a (202̄1)-oriented intermetallic YZrWOs₃ surface (P6₃mc, hexagonal) was studied in DFT (r2SCAN), where its surface energy per unit area equals 2.56 J m⁻².

A (001) slab of calcium copper magnesium oxide CaCuMg₁₄O₁₆ (Pmmm, orthorhombic) was studied in r2SCAN+U+rVV10, where its surface energy per unit area equals 1.00 J m⁻².

a (111)-oriented intermetallic LaNi₂Ir₃ surface (Amm2, orthorhombic) (no spin) was studied in DFT (r2SCAN), where its surface energy per unit area equals 1.99 J m⁻².

a (101)-oriented ordered Ga₀.₅Al₁.₅Te₃ surface (Pm, monoclinic) was studied in r2SCAN+rVV10, where its surface energy per unit area equals 0.32 J m⁻².

Within DFT (r2SCAN), a (0001) slab of vanadium cobalt zinc silicide V₁₂Co₈ZnSi₃ (R3̄m, rhombohedral) is found to have a surface energy per unit area of 2.57 J m⁻².

A (100) slab of magnesium tin telluride Mg₄Sn₁₁Te₁₆ (P4/mmm, tetragonal) was studied in r2SCAN+rVV10, where its surface energy per unit area equals 0.36 J m⁻².

Within DFT (r2SCAN), a (111̄) slab of copper niobium oxide CuNbO₃ (C2/m, monoclinic) is found to have a surface energy per unit area of 0.72 J m⁻².

A (011̄4) slab of hafnium zirconium nitride Hf₂Zr₆N (P3̄m1, trigonal) was studied in DFT (r2SCAN), where its surface energy per unit area equals 1.72 J m⁻².

a (101)-oriented intermetallic CoPdPt₂ surface (P4/mmm, tetragonal) was studied in DFT (r2SCAN), where its surface energy per unit area equals 1.90 J m⁻².

A (101̄0) slab of tungsten platinum carbide W₃PtC₂ (P6̄m2, hexagonal) was studied in DFT (r2SCAN), where its surface energy per unit area equals 3.11 J m⁻².

The (001) surface of HgZnSbI (Pmma) was studied in r2SCAN+rVV10, where its surface energy per unit area equals 0.17 J m⁻².

Within r2SCAN+rVV10, a (111̄)-oriented Li₂In₂GeSe₆ surface (Cc, monoclinic) is found to have a surface energy per unit area of 0.46 J m⁻².

a (211)-oriented intermetallic AgAl₂ surface (Fm3̄m, cubic) was studied in DFT (r2SCAN), where its surface energy per unit area equals 1.14 J m⁻².

a (210)-oriented B2 FeCo surface (Pm3̄m, cubic) was studied in DFT (r2SCAN), where its surface energy per unit area equals 2.92 J m⁻².

Within DFT (r2SCAN), a (0001) slab of scandium hafnium tin nitride Sc₂Hf₈Sn₂N₉ (R3̄m, rhombohedral) is found to have a surface energy per unit area of 0.39 J m⁻².

The (010) surface of CsNO3 (Pnma) was studied in r2SCAN+rVV10, where its surface energy per unit area equals 0.32 J m⁻².

A (110) slab of cesium bismuth oxide Cs₄Bi₂O₅ (Cmcm, orthorhombic) was studied in r2SCAN+rVV10, where its surface energy per unit area equals 0.27 J m⁻².

The (10-17) surface of Hf4CN (R-3m) was studied in DFT (r2SCAN), where its surface energy per unit area equals 2.08 J m⁻².

Within r2SCAN+rVV10, a (100) slab of vanadium dioxyfluoride (VO₂F) (P2₁/c, monoclinic) is found to have a surface energy per unit area of 0.29 J m⁻².

Within r2SCAN+rVV10, a (011)-oriented La₃₁YCTe₂₃ surface (P1, triclinic) is found to have a surface energy per unit area of 0.99 J m⁻².

a (110)-oriented ordered Ga₀.₅Al₀.₅Sb surface (I4̄2d, tetragonal) was studied in DFT (r2SCAN), where its surface energy per unit area equals 0.60 J m⁻².

Within DFT (LDA), a (0001) slab of bismuth monoselenide (BiSe) (R3m, rhombohedral) is found to have a surface energy per unit area of 0.17 J m⁻².

A (201) slab of magnesium palladium arsenide MgPd₂As (Pnma, orthorhombic) was studied in DFT (r2SCAN), where its surface energy per unit area equals 0.89 J m⁻².

Within DFT (r2SCAN), a (311)-oriented Li₄TaSb₁₁O₃₂ surface (Fmmm, orthorhombic) (remark: may be polar) is found to have a surface energy per unit area of 1.23 J m⁻².

Within DFT (r2SCAN), the (112) surface of HfGaAlGe (I-4m2) is found to have a surface energy per unit area of 0.83 J m⁻².

Within DFT (r2SCAN), a (102)-oriented intermetallic NiCuZn₂ surface (P4/mmm, tetragonal) (no spin) is found to have a surface energy per unit area of 1.40 J m⁻².

Within DFT (r2SCAN), the (110) surface of Cu2BeSiTe4 (I-4) (remark: may be polar) is found to have a surface energy per unit area of 0.45 J m⁻².

The (110) surface of Sr2MgHfO5 (Ima2) was studied in DFT (r2SCAN), where its surface energy per unit area equals 1.22 J m⁻².

The (10-1) surface of Ca6Ag2SnTe3 (C2/m) was studied in r2SCAN+rVV10, where its surface energy per unit area equals 0.49 J m⁻².

Within r2SCAN+rVV10, a (0001) slab of lithium tantalum telluride LiTaTe₂ (P6₃/mmc, hexagonal) is found to have a surface energy per unit area of 0.53 J m⁻².

a (101)-oriented GeSiB₅ surface (P2₁/c, monoclinic) was studied in DFT (r2SCAN) (remark: may be polar), where its surface energy per unit area equals 2.51 J m⁻².

A (021) slab of sodium tantalum nitride NaTaN₂ (Pmmn, orthorhombic) was studied in r2SCAN+rVV10, where its surface energy per unit area equals 1.09 J m⁻².